Q: What does PBEsol on HSE06 geometries give for a gallium-site vacancy paired with a sulfur dopant on an oxygen site in β-gallium sesquioxide (charge 0, spin 1/2, on the Ga site with 4 O at a mean 1.84 Å and the O site with 3 Ga at a mean 1.87 Å, about C1 symmetry, nucleus: Ga with 6 O at 1.92 to 2.13 Å, 3.63 Å from the atom with the most spin) (remark: a lower, rearranged state exists; the isotropic part lacks core polarization)?
A: The isotropic ⁶⁹Ga hyperfine coupling a is -9.46 MHz and the axial ⁶⁹Ga hyperfine coupling b (A∥ = a + 2b) is 1.26 MHz.

Q: What does LC-ωPBE-D3(BJ)/SMD//B3LYP-D4 give for cleavage of the Si-O bond of Si(OH)2-O by HF with HCl in aqueous solution, ring Si(OH)2O(SiH2O)2 (cluster model of strained SiO2) (3 additional explicit water molecules, 1 M preassociated etchant, associative pathway) (remark: this method missed its lab check; in ωB97M-V/SMD it lies below a neighboring minimum, so is no barrier from that side; the vibrations don't confirm a saddle)?
A: The Gibbs energy of the second transition state relative to the separated reactants (H transfer, 25 °C) is 47.4 kJ/mol.

Q: What does r2SCAN give for a phosphorus dopant on a tellurium site in sphalerite-type cadmium(II) telluride (q = -1) (remark: such values missed their lab check, which had only other elements)?
A: The initial-state Cd 3d binding-energy shift from the perfect crystal (mean over 4 atoms 2.5 Å from the defect's centre) is -0.54 eV and the initial-state Te 3d binding-energy shift from the perfect crystal (mean over 12 atoms 4.6 Å from the defect's centre) is -0.30 eV.

Task: estimate the r2SCAN+rVV10 result for polar Pca2₁ Hf0.5Zr0.5O2 containing Sr on 3.12% of cation sites together with compensating O-site vacancies on 1.56% of O sites ((001) thin film, 0% epitaxial strain, one Zr16Hf15SrO63 SQS supercell, lowest unconstrained path found for ferroelectric switching of 32 f.u.).
Answer: volume per cation site (at the transition state) 33.88 Å³ and calculated band gap (at the transition state) 4.14 eV

Q: What does rev-vdW-DF2 give for the reaction Hf(NH2)F4* → Hf(NH2)F3* + F* on Hf/N-terminated HfN(100) (remark: this method missed its lab check)?
A: The activation barrier from the adsorbed reactant is 1.36 eV.

Task: estimate the HISS result for Ga on Al's site near the interface of amorphous Al2O3 on amorphous InGaZnO4 (1.3 Å into the amorphous Al2O3 from interface 2, at a site bonded to 4 O, Fermi level at the VBM of amorphous InGaZnO4, against α-Ga and fcc Al) (remark: one site in one model; a hybrid's energy for a metal is a doubtful reference; not checked against measurements).
Answer: formation energy (charge 0) 3.12 eV

Task: estimate the r2SCAN result for an O atom (bonded to 4 In; to 4 In and 1 Zn without the defect; 3.78 Å from the defect) at an O vacancy holding two H (charge +2; as one H on metal and a hydroxyl; the missing O was bonded to 1 In and 2 Zn; nearest metals Zn at 1.9 Å, Zn at 2.0 Å, In at 2.1 Å, In at 3.3 Å and Ga at 3.4 Å) in amorphous oxide with a metal composition of In:Ga:Zn = 3:1:2 (remark: not checked against measurements; a learned potential made the glass; without the cell's charged background, about 0.2 eV higher per unit of positive charge; with the core hole its sign may differ).
Answer: initial-state O 1s binding-energy shift (relative to its element's mean in the defect-free film) -0.12 eV and initial-state O 1s binding-energy shift (relative to the same atom without the defect) 0.23 eV

Q: What does r2SCAN+rVV10 give for the etch step *ReF4 + *F → ReF5(g) (the Re is an adatom, and takes F from the terrace) on Re(0001) bearing 3.8 terrace F per nm² (surface unit cell of 1.05 nm²) (remark: the open-shell product is less sure)?
A: The zero-point correction to the reaction energy (to the separated products) is -0.01 eV.

Task: estimate the r2SCAN+rVV10 result for the reaction Ta-N-H* + TaCl5 → Ta-N-TaCl4* + HCl (next cycle's ligand exchange; following N-H* + TaCl5 → N-TaCl4* + HCl and then N-TaCl4* + NH3 → N-TaCl3(NH2)* + HCl and then N-TaCl3(NH2)* + NH3 → N-TaCl2(NH2)2* + HCl and then N-TaCl2(NH2)2* + NH3 → N-TaCl(NH2)3* + HCl and then N-TaCl(NH2)3* + NH3 → N-Ta(NH2)4* + HCl; the grafted Ta is bonded to one NH of the surface) on β-Si3N4(0001) functionalized with 6.0 NH2 and 6.0 NH per square nanometer (1.50 nm² surface cell).
Answer: highest occupied level of the slab (before the step, relative to vacuum) -4.36 eV, lowest unoccupied level of the slab (before the step, relative to vacuum) -0.98 eV, highest occupied level of the slab (after the step, with any gaseous product gone, relative to vacuum) -5.84 eV and lowest unoccupied level of the slab (after the step, with any gaseous product gone, relative to vacuum) -3.84 eV

Task: estimate the G0W0@ωB97X-D3(BJ)//ωB97X-D3(BJ) result for gaseous Rh(acac)(CO) (name: (acetylacetonato)(carbonyl)rhodium) (remark: not checked against measurements).
Answer: binding energy of occupied level 13 (counted from the highest, with levels of like energy grouped) 14.7 eV, binding energy of occupied level 14 (counted from the highest, with levels of like energy grouped) 15.2 eV, binding energy of occupied level 15 (counted from the highest, with levels of like energy grouped) 15.4 eV, binding energy of occupied level 16 (counted from the highest, with levels of like energy grouped) 16.3 eV, binding energy of occupied level 17 (counted from the highest, with levels of like energy grouped) 16.8 eV and binding energy of occupied level 18 (counted from the highest, with levels of like energy grouped) 17.9 eV

Task: estimate the RPBE on r2SCAN geometries result for magnesium diffusing by the vacancy mechanism in Nb4N3 [I4/mmm, #139] (occupying the Nb lattice site, associated with a missing Nb atom) (remark: not checked against measurements; activation energies built on it missed their lab check).
Answer: migration barrier (within the (001) plane) 3.37 eV, upper bound on the migration barrier (in all three dimensions) 4.22 eV and top of the highest hop in which the guest moves (above the lowest guest-vacancy pair) 2.28 eV

Task: estimate the HSE06 result for oxygen in an interstitial position paired with a silicon-site vacancy in zinc-blende Si0.5Ge0.5 (ordered alloy, total magnetic moment 0 μB for q = 0 and 1 μB for q = -1) (remark: the same atoms are lower as another defect; such values missed their lab check).
Answer: relaxation energy (charge 0, from the geometry of charge -1) 0.12 eV, Huang Rhys factor (charge 0, from the geometry of charge -1) 9.6, effective phonon energy (charge 0, along the 0/-1 configuration coordinate) 13 meV, relaxation energy (charge -1, from the geometry of charge 0) 0.14 eV, Huang Rhys factor (charge -1, from the geometry of charge 0) 10 and effective phonon energy (charge -1, along the 0/-1 configuration coordinate) 13 meV

Q: What does LAK on r2SCAN geometries give for BN in the cubic F-43m structure with 1.56% of the B atoms replaced by Si (1.3×10²¹ cm⁻³) (non-SOC calculation, ordered array of neutral impurities, host at its undoped r2SCAN lattice constants) (remark: not checked against measurements)?
A: The shift of the valence band edge on doping (aligned at the host's cores) is -0.047 eV, the spectral weight kept by the valence band edge is 99 %, the share of the valence band edge on Si is 0.2 %, the shift of the conduction band edge on doping (aligned at the host's cores) is -0.192 eV, the spectral weight kept by the conduction band edge is 98 % and the share of the conduction band edge on Si is 6.3 %.

Q: What does RPBE-D3(0) on r2SCAN+rVV10 geometries give for one N atom on free-standing monolayer h-BN with a four-atom hole (one N and its three neighbours) whose 6 rim atoms are replaced by O (remark: barely checked against measurements; a lower state that displaces an atom of the sheet isn't counted)?
A: The binding energy (at its deepest site, against the free atom, positive if bound) is 0.08 eV, the energy relative to ½ N2 (at its deepest site) is 4.95 eV and the energy relative to an adatom on the pristine sheet (at its deepest site) is 0.33 eV.

Q: What does HSE06 on r2SCAN geometries give for an O atom (bonded to 3 Ga; 2.62 Å from the defect) at an O vacancy holding one H (charge -1; as H on metal; the missing O was bonded to 3 Ga; nearest metals Ga at 2.0 Å, Ga at 2.2 Å, Ga at 2.2 Å, Ga at 3.4 Å and In at 3.5 Å) in a-In-Ga-O (cation ratio In:Ga = 1:5) (remark: such values missed their lab check; a learned potential made the glass; it may ionize in a larger cell; metals trap two of the electrons, and in HSE06 such forms are almost never as stable as charge +1)?
A: The quadrupole coupling C_Q of ¹⁷O is 5.37 MHz.

Q: What does r2SCAN on HSE06 geometries give for a silicon dopant on an aluminum site paired with a magnesium dopant on an aluminum site in sapphire (aluminum(III) oxide) (charge -1, spin 1/2, about C1 symmetry, nucleus: O with 3 Al at 1.80 to 1.92 Å, 2.34 Å from the atom with the most spin) (remark: this charge is never the stable one)?
A: The quadrupole coupling eQVzz/h of ¹⁷O is 2.26 MHz and the net spin on the atom (in its Voronoi cell) is 0.087 electrons.

Task: estimate the ωB97X-D3(BJ) result for the gas-phase protolysis MoCp2Cl2 + N2H4 → Mo(NH2NH)CpCl2 + CpH.
Answer: transition-state entropy at 298 K and 1 bar (relative to the separated reactants, triplet path, step 1 of 2) -171.0 J/(mol K) and zero-point contribution to the transition-state enthalpy (relative to the separated reactants, triplet path, step 1 of 2) -1.7 kJ/mol

Q: What does rev-vdW-DF2 give for the band of the O-H stretch of weakly hydrogen-bonded OH bonded to Si (one mode per cell) at the reacting site after the step O-H* + Ru(EtCp)(dmpd) → O-Ru(dmpd)* + EtCpH (dmpd = 2,4-dimethylpentadienyl) on Q³ α-cristobalite SiO2(101) surface (4.9 SiOH nm⁻²) (1.6 nm² supercell) (remark: not checked against measurements; the product may have lower forms)?
A: The infrared intensity (per cell, field normal to the surface) is 230 km/mol.

Task: estimate the r2SCAN result for a Zn atom (bonded to 4 O; 3.64 Å from the defect) at an O vacancy (charge 0; the missing O was bonded to 2 Ga and 1 Zn; nearest metals Ga at 1.5 Å, Ga at 1.6 Å, Zn at 2.2 Å, Zn at 3.6 Å and Zn at 3.6 Å) in amorphous oxide with a metal composition of In:Ga:Zn = 1:4:1 (remark: such values missed their lab check; a learned potential made the glass).
Answer: quadrupole coupling C_Q of ⁶⁷Zn 41.6 MHz and field-gradient asymmetry η 0.71

Task: estimate the PBE0-D3(BJ) on r2SCAN+rVV10 geometries result for the reaction Sr-O + H2 → Sr-H + H-O of one molecule with one Sr-O bond in non-crystalline SrTiO3 (for cleavage of one typical Sr–O bond of length 2.59 Å, Sr center bound to 7 O, departing O bound to 1 Ti and 3 Sr, angles at O of 89°, 97° and 110° to the bond) (remark: not checked against measurements; a learned potential made the glass; other bonds change too; the search is unsure in glasses with a metal).
Answer: energy of the molecule beside the bond before it reacts (relative to the free gas and the empty glass) 0.39 eV

Q: What does r2SCAN with HSE06 band edges give for Ce on Al's site in YAG (Y3Al5O12) [Ia-3d] (on the 16a site with 6 O neighbours at a mean 1.92 Å) (remark: such peaks were too low in GaN; not checked against measurements)?
A: The emission peak if radiative (hole capture at charge 0) is 3.03 eV.

Task: estimate the HSE06 on r2SCAN+rVV10 geometries result for a CuInP2S6-type monolayer of AgBiP2Se6 (relaxed from a polar start, dipole pointing up) (remark: not checked against measurements).
Answer: out-of-plane 2D polarization (positive upward) 0.740 pC/m and electrostatic potential step (vacuum above minus below) 0.084 V

Task: estimate the r2SCAN+rVV10 result for Cl-covered Si(100) at 3.4 Cl atoms/nm², starting from the clean p(2×2) buckled-dimer surface (surface unit cell of 1.18 nm²) (remark: this method missed its lab check on level shifts).
Answer: highest occupied level of the slab's upper half (relative to vacuum) -5.75 eV and lowest unoccupied level of the slab's upper half (relative to vacuum) -5.04 eV

Task: estimate the PBEsol result for the band of the antisymmetric Hf-N stretch of N bonded to two C and Hf (mixed with the rock of CH3 bonded to N; symmetric N-C stretch of CH3 bonded to N; one mode per cell) at the reacting site after the step O-H* + Hf(NMe2)4 → O-Hf(NMe2)3* + HNMe2 on Ge(100)-(2×1) surface made up of H–Ge–Ge–OH dimers with all OH groups on one side of the row (1.3 nm² supercell) (remark: another conformer than in r2SCAN+rVV10; the product may have lower forms).
Answer: mean length of the stretching bonds 2.019 Å

Task: estimate the PBEsol ΔSCF on r2SCAN+rVV10 geometries result for a C atom (bonded to 3 H and C) of intact adsorbed EtSH on adsorbate-free Pd(111) (adsorbed at an areal density of 0.95/nm²) (remark: not checked against measurements).
Answer: core-level C 1s binding-energy shift (relative to C bonded to 3 H and C in gaseous EtSH, after adding the adsorbate-free surface's work function) -0.92 eV

Task: estimate the RPBE//rev-vdW-DF2 result for CH3O/Rh(211) with 1.7 EtCp nm⁻² preadsorbed (1.78 nm² surface supercell) (remark: the same calculation in rev-vdW-DF2 missed its lab check on clean surfaces).
Answer: formation energy (against CH4(g), H2O(g) and H2(g)) 1.18 eV

Q: What does RPBE give for Si• with Ge, O and Si back bonds near the interface of HfO2/SiO2 on Si0.5Ge0.5(001) coherently strained to Si (0.4 Å into the Si0.5Ge0.5 from interface 4, the lower (001) face of Si0.5Ge0.5 against SiO2, total charge 0, reaction: Si• + H2O → Si-OH + H) (remark: one path at one site in one model; the released atom ends up bonded, not free; more than one step, with one saddle converged; not checked against measurements)?
A: The energy of the transition state relative to the neutral dangling bond alone and H2O in the gas is 0.50 eV.

Task: estimate the PBEsol on r2SCAN geometries result for Bi on Ru's site in amorphous Ru72B28 (mean over sites) (remark: not checked against measurements; a learned potential made the glass; other atoms move most in some hops; some hops end in hardly any well; only 1 site gave a value; sites were chosen for an easy hop of the host's atom).
Answer: barrier to hop into a neighbouring Ru vacancy 0.15 eV

Task: estimate the PBEsol on r2SCAN geometries result for an Ta atom occupying an W site in amorphous Ta40W35Si25 (arithmetic mean over sites) (remark: not checked against measurements; a learned potential made the glass; only 2 sites gave a value; sites were chosen for an easy hop of the host's atom).
Answer: binding energy to a neighbouring W vacancy (positive if they attract) -0.03 eV, barrier to hop into a neighbouring W vacancy 1.20 eV and activation energy of the vacancy hop relative to W's own (barrier difference less binding) -0.27 eV

Q: What does PBEsol give for Cl diffusion along the Σ13 (510)[001] symmetric tilt grain boundary in fcc Cu (remark: the same calculation in r2SCAN missed its lab check)?
A: The migration barrier of the pair of substitutional Cl and a vacancy on Cu sites (along [001]) is 1.09 eV, the migration barrier of the pair of substitutional Cl and a vacancy on Cu sites (along [1-50]) is 2.51 eV, the migration barrier of the Cl interstitial or interstitialcy (along [001]) is 0.54 eV and the migration barrier of the Cl interstitial or interstitialcy (along [1-50]) is 1.85 eV.

Q: What does DD-PBE0 on HSE06 geometries give for a manganese dopant on a silicon site in sinoite (disilicon dinitride oxide) (charge +1, spin 1, about C1 symmetry, nucleus: Si with 1 O at 1.61 Å and 3 N at 1.71 to 1.76 Å, 3.12 Å from the atom with the most spin)?
A: The net spin on the atom (in its Voronoi cell) is 0.008 electrons.

Q: What does HSE06 ΔSCF on r2SCAN+rVV10 geometries give for a C atom (bonded to 3 H and C) of intact adsorbed EtSH on HfO2(001) (monoclinic, fluorinated, bridging F: 7.6 nm⁻²) (adsorbed at an areal density of 0.95/nm²) (remark: its lab check passed, but had no case like this; one of several forms of this termination; the surface is metastable, as it has a lower form)?
A: The core-level C 1s binding energy (from the vacuum level of the adsorbate-free surface, calibrated to one measured line) is 290.75 eV.